{"formula": "Ir4P4Se3S", "sg": "R3", "xc": "DFT-r2SCAN", "formation energy [eV per atom]": -0.76}
{"formula": "VSn2", "sg": "I4/mcm", "xc": "DFT-PBEsol", "formation energy [eV per atom]": -0.12}
{"formula": "ScNiZnAl", "sg": "F-43m", "xc": "DFT-PBEsol", "formation energy [eV per atom]": -0.50}
{"formula": "LiCdAlTe3", "sg": "Cm", "xc": "PET-MAD-S 1.6 (machine-learned potential)", "formation energy [eV per atom]": -0.76}